{"compound": "TiAlNb2C4", "space_group": "C2/m", "system": "(010) surface, 6.2 Å film", "method": "PET-OMat-S (machine-learned potential)", "E_surf [J m-2]": 2.72}
{"compound": "monoclinic Mg2HgSe3", "space_group": "Cc, monoclinic", "system": "(010) surface plane, film 6.4 angstroms in thickness", "method": "DFT (PBEsol)", "E_surf [J m-2]": 0.38}
{"compound": "trigonal MgYCuP2", "space_group": "P3m1, trigonal", "system": "(11-20) surface plane, film 12.0 angstroms in thickness", "method": "hybrid DFT (HSE06)", "E_surf [J m-2]": 1.10}
{"compound": "tetragonal Ti3Ru2", "space_group": "P4/mmm, tetragonal", "system": "(110) surface plane, film 8.6 angstroms in thickness", "method": "DFT (r2SCAN)", "E_surf [J m-2]": 2.48}
{"compound": "PdNi3", "space_group": "R-3m", "system": "(10-10) surface, 4.4 Å film", "method": "DFT (r2SCAN)", "E_surf [J m-2]": 2.01}
{"compound": "trigonal LaCu2InO4", "space_group": "P-3m1, trigonal", "system": "(11-20) surface plane, film 3.6 angstroms in thickness", "method": "hybrid DFT (HSE06)", "E_surf [J m-2]": 0.44}
{"compound": "Cd2SeTe", "space_group": "P4/nmm", "system": "(100) surface, 4.2 Å film", "method": "DFT (PBEsol)", "E_surf [J m-2]": 0.34}
{"compound": "orthorhombic Ru2Co2NiAl5", "space_group": "Amm2, orthorhombic", "system": "(010) surface plane, film 8.1 angstroms in thickness", "method": "DFT (PBEsol)", "E_surf [J m-2]": 2.46}
{"compound": "tetragonal TaNbMo2", "space_group": "P4/mmm, tetragonal", "system": "(110) surface plane, film 9.0 angstroms in thickness", "method": "HSEsol+SOC", "remark": "doubtful: it includes the strain energy of another functional's geometry", "E_surf [J m-2]": 3.10}
{"compound": "tetragonal Fe2ZnAl", "space_group": "I-4m2, tetragonal", "system": "(100) surface plane, film 3.6 angstroms in thickness", "method": "hybrid DFT (HSE06)", "remark": "doubtful: it includes the strain energy of another functional's geometry", "E_surf [J m-2]": 1.69}
{"compound": "rhombohedral BaHfP2", "space_group": "R-3m, rhombohedral", "system": "(11-20) surface plane, film 9.7 angstroms in thickness", "method": "DFT-LDA", "remark": "doubtful: it includes the strain energy of another functional's geometry", "E_surf [J m-2]": 1.08}
{"compound": "Sc4Ag2ZnGa", "space_group": "R-3m", "system": "(11-20) surface, 11.8 Å film", "method": "DFT (r2SCAN)", "E_surf [J m-2]": 1.32}